First-principles data

LAK on r²SCAN geometries predicts that an In atom (bonded to 6 O; 3.21 Å from the defect) at an O vacancy holding one H (charge -1; as H on metal; the missing O was bonded to 1 In and 2 Ga; nearest metals Ga at 1.7 Å, Ga at 1.9 Å, In at 1.9 Å, In at 3.2 Å and In at 3.3 Å) in In-Ga-O in the amorphous phase (In:Ga at. ratio 2:1) (remark: such values missed their lab check, which had only other elements; a learned potential made the glass; it may ionize in a larger cell; metals trap two of the electrons, and in HSE06 such forms are almost never as stable as charge +1) has a ¹¹⁵In quadrupolar coupling constant C_Q of -194 MHz.
LAK on r²SCAN geometries gives an In atom (neighbours O at 2.05, 2.06, 2.19 and 2.48 Å; H at 1.82 Å; nearest metal In at 3.14 Å; 1.82 Å from the defect) at an O vacancy holding two H (charge +2; as one H on metal and a hydroxyl; the missing O was bonded to 4 In; nearest metals In at 2.0 Å, In at 2.3 Å, In at 2.4 Å, In at 2.9 Å and In at 4.0 Å) in amorphous-phase In2O3 (remark: such values missed their lab check, which had only other elements; a learned potential made the glass) a ¹¹⁵In quadrupolar coupling constant C_Q of -280 MHz and an electric field gradient asymmetry parameter of 0.49.
r2SCAN predicts that an In atom (with a share of the trapped electrons; neighbours O at 2.11, 2.12, 2.24 and 2.24 Å; nearest metal Ga at 2.64 Å; 1.62 Å from the defect) at an O vacancy (charge 0; the missing O was bonded to 2 In and 1 Ga; nearest metals In at 1.6 Å, Ga at 1.8 Å, In at 2.7 Å, Ga at 3.0 Å and Ga at 3.3 Å) in amorphous In-Ga oxide (In:Ga = 1:2) (remark: such values missed their lab check, which had only other elements; a learned potential made the glass) has a ¹¹⁵In quadrupolar coupling constant C_Q of -217 MHz and an electric field gradient asymmetry parameter of 0.61.
r2SCAN gives an In atom (bonded to 6 O; 3.57 Å from the defect) at an O vacancy (charge +2; the missing O was bonded to 2 Ga and 2 Zn; nearest metals Ga at 2.1 Å, Zn at 2.2 Å, Zn at 2.3 Å, Ga at 2.4 Å and In at 3.4 Å) in a-InGaZnO4 model prepared by cooling at 3 K/ps (remark: such values missed their lab check, which had only other elements; a learned potential made the glass; the sign means little, as η is near 1) a ¹¹⁵In quadrupolar coupling constant C_Q of 258 MHz and an electric field gradient asymmetry parameter of 0.92.
HSE06 on r²SCAN geometries gives an In atom (bonded to 5 O; 3.78 Å from the defect) at interstitial H (charge -1; as a hydroxyl; nearest metals Zn at 2.5 Å, Ga at 2.5 Å, Zn at 2.5 Å, Ga at 2.7 Å and Zn at 3.0 Å) in amorphous In-Ga-Zn-O (In:Ga:Zn = 1:3:6) (remark: such values missed their lab check, which had only other elements; a learned potential made the glass; metals trap two of the electrons, and in HSE06 such forms are almost never as stable as charge +1; includes a lasting rearrangement of the glass) a ¹¹⁵In quadrupolar coupling constant C_Q of -331 MHz.
HSE06 on r²SCAN geometries gives an In atom (bonded to 6 O at 2.07 to 2.40 Å) in amorphous In-Ga-Zn oxide (In:Ga:Zn = 2:3:1) (defect-free, quenched sample 3) (remark: such values missed their lab check, which had only other elements; a learned potential made the glass) a ¹¹⁵In quadrupolar coupling constant C_Q of -266 MHz.
HSE06 on r²SCAN geometries gives an In atom (bonded to 5 O at 2.05 to 2.22 Å) in amorphous In-Ga-Zn-O (In:Ga:Zn = 10:1:1) (undefected host, quenched structure no. 5) (remark: such values missed their lab check, which had only other elements; a learned potential made the glass) a ¹¹⁵In quadrupolar coupling constant C_Q of 145 MHz.
HSE06 on r²SCAN geometries predicts that an In atom (bonded to 6 O; 3.95 Å from the defect) at interstitial H (charge +1; as a hydroxyl; nearest metals Zn at 2.4 Å, In at 2.5 Å, Zn at 2.7 Å, In at 2.8 Å and Ga at 2.8 Å) in amorphous In-Ga-Zn oxide (In:Ga:Zn = 3:1:2) (remark: such values missed their lab check, which had only other elements; a learned potential made the glass) has a ¹¹⁵In quadrupolar coupling constant C_Q of -301 MHz.
LAK on r²SCAN geometries gives an In atom (bonded to 5 O; to 6 O without the defect; 2.79 Å from the defect) at an O vacancy holding one H (charge -1; as H on metal; the missing O was bonded to 3 In and 2 Zn; nearest metals In at 1.8 Å, Zn at 2.1 Å, In at 2.3 Å, In at 2.8 Å and Zn at 2.9 Å) in In-Zn-O in the amorphous phase (In:Zn at. ratio 1:2) (remark: such values missed their lab check, which had only other elements; a learned potential made the glass; it may ionize in a larger cell; metals trap two of the electrons, and in HSE06 such forms are almost never as stable as charge +1; the sign means little, as η is near 1) a ¹¹⁵In quadrupolar coupling constant C_Q of -188 MHz.
HSE06 on r²SCAN geometries gives an In atom (bonded to 6 O; 3.97 Å from the defect) at an O vacancy holding two H (charge +2; as one H on metal and a hydroxyl; the missing O was bonded to 3 In and 1 Zn; nearest metals Zn at 1.7 Å, In at 2.0 Å, In at 2.6 Å, In at 3.0 Å and In at 3.6 Å) in In-Zn-O in the amorphous phase (In:Zn at. ratio 1:3) (remark: such values missed their lab check, which had only other elements; a learned potential made the glass) a ¹¹⁵In quadrupolar coupling constant C_Q of 224 MHz.
HSE06 on r²SCAN geometries predicts that an In atom (bonded to 6 O; 2.68 Å from the defect) at interstitial H (charge -1; as H on metal; nearest metals In at 1.8 Å, In at 2.3 Å, In at 2.7 Å, In at 3.0 Å and Ga at 3.2 Å) in amorphous In-Ga-Zn oxide (In:Ga:Zn = 3:1:1) (remark: such values missed their lab check, which had only other elements; a learned potential made the glass; usually not the lowest form at this charge) has a ¹¹⁵In quadrupolar coupling constant C_Q of 185 MHz.
LAK on r²SCAN geometries gives an In atom (bonded to 6 O; to 5 O without the defect; 2.85 Å from the defect) at an O vacancy (charge +2; the missing O was bonded to 1 In and 2 Ga; nearest metals In at 2.2 Å, Ga at 2.4 Å, Ga at 2.8 Å, In at 2.9 Å and In at 3.4 Å) in In-Ga-O in the amorphous phase (In:Ga at. ratio 1:1) (remark: such values missed their lab check, which had only other elements; a learned potential made the glass; includes a lasting rearrangement of the glass) a ¹¹⁵In quadrupolar coupling constant C_Q of 288 MHz.